According to r2SCAN+D3(BJ), NbSeS₄ (space group C2/c, No. 15) (remark: doubtful: the cell and its end members may not have kept one structure) has an E_mix (ref. SeS₂ and NbS₂, both C2) of 125.2 meV/atom.